Simulation summary

Q: What does HSE06 hybrid DFT give for substitutional S on the O site (S_{O}) in ZrHfO4 (space group Pc, monoclinic) (O site, 2 Hf + 1 Zr neighbours at a mean 2.11 Å, net moment 1 μB at charge +3 and 0 μB at charge +2, metastable form at charge +2) (remark: one charge is never the lowest (negative U); the carrier changes its orbital on the way; such barriers missed their lab check, and real ones can be far lower)?
A: The Marcus capture barrier (electron capture at charge +3) is 1.97 eV.

Task: estimate the PBEsol on HSE06 geometries result for a substitutional Se dopant adjacent to Ni in an interstitial position (Se_{Si}–Ni_{i}) in diamond cubic Si (space group Fd-3m, cubic) (charge +1, spin 1/2, about Cs symmetry, nucleus: Si with 1 Ni at 2.31 Å, 3 Si at 2.34 to 2.36 Å and 1 Se at 2.68 Å, 4.21 Å from the atom with the most spin, mean of 2 alike) (remark: probably depends on the cell's size; the isotropic part lacks core polarization).
Answer: isotropic ²⁹Si hyperfine coupling a -8.30 MHz and axial ²⁹Si hyperfine coupling b (A∥ = a + 2b) -7.69 MHz

Task: estimate the r²SCAN+rVV10 result for the etch step PF3(g) → F (on 2 Ga) + PF2 (on 1 Ga and 1 O), with the surface's Ga-O parted (PF3 breaking its P-F bond) on clean β-Ga2O3(010) surface (simulation box with 1.37 nm² in-plane area) (remark: not checked against measurements; the adsorbed state is a chemically bound adduct; the path starts from an adduct; the surface is metastable, as it has a lower form).
Answer: adsorption energy before reaction (negative if bound) -1.30 eV

Q: What does r2SCAN meta-GGA give for fcc Cu Σ5 (210)[001] symmetric tilt GB with O on an interstitial site (1 O/(0.14 nm² GB), tension ⊥ GB, T = 0 K, fixed lateral cell, 30-site bicrystal, min. width 3.6 Å, GB–GB distance 12 Å, ε vs. clean bicrystal length, tension > 0) (remark: not fully relaxed; a rearranged structure's, as it has already given way in part)?
A: The normal stress (at 30.75% strain) is 9.8 GPa, the normal stress (at 31.5% strain) is 9.9 GPa and the normal stress (at 33% strain) is 10.5 GPa.

Task: estimate the r²SCAN ΔSCF on r²SCAN+rVV10 geometries result for a surface Hf atom (bonded to 7 O; 1.8 Å below the adsorbate-free surface's top heavy atom) beside intact adsorbed AlMeCl2 on HfO2(-111) (monoclinic, hydroxylated, 2.3 terminal OH nm⁻² + 2.3 bridging OH nm⁻²) (surface concentration Γ = 0.76 nm⁻²) (remark: its lab check passed, but had no case like this; a bond of the surface opens; less sure for a transition metal in a compound).
Answer: core-level Hf 4f7/2 binding-energy shift (relative to the substrate's own line) 0.15 eV, initial-state part of the Hf 4f7/2 shift (relative to the substrate's own line) 0.04 eV and final-state (screening) part of the Hf 4f7/2 shift (relative to the substrate's own line) 0.11 eV

Q: What does HSE06-D3(BJ)//r²SCAN+rVV10 give for the etch step (*O)3Si(NH2) + HCl(g) → (*O)3SiCl + NH3(g) (HCl replacing NH2) on α-cristobalite SiO2(101) with 4.9 NH2 per nm² (simulation box with 1.63 nm² in-plane area) (remark: r2SCAN+rVV10 missed its lab check on barriers; a higher saddle may lie on the way; a lower path may exist; the saddle covers only a later part of the step; the saddle covers only part of the step; the surface is metastable, as it has a lower form)?
A: The reverse barrier (from the adsorbed products) is 1.04 eV.

Task: estimate the RPBE on r²SCAN geometries result for the recoil ejection of F from the surface of fluorinated monoclinic ZrO2(-111), with 18.0 F per nm² (kick along the outward normal to the F atom, which has 1 F-Zr bond to the surface and is outermost, 1.33 nm² cell at 0 K) (remark: not checked against measurements).
Answer: frozen-atom removal energy (to take neutral F far away with every atom frozen) 6.31 eV

Task: estimate the r²SCAN-D4//rev-vdW-DF2 result for solid Cr(C7H5F3)(C7H5N) (C7H5F3 has SMILES FC(F)(F)c1ccccc1, C7H5N has SMILES N#Cc1ccccc1) (molecular crystal, space group P21/c, 4 formula units per primitive cell) (remark: the same calculation in rev-vdW-DF2 missed its lab check on differences between like compounds; melting and decomposition are ignored; this method overstates metal-organics' vapor pressures, on average over tenfold).
Answer: log10 of the vapor pressure in Pa (25 °C) -1.5, log10 of the vapor pressure in Pa (75 °C) 1.0, log10 of the vapor pressure in Pa (125 °C) 2.9, log10 of the vapor pressure in Pa (175 °C) 4.3 and sublimation temperature at a vapor pressure of 1 Torr 376 K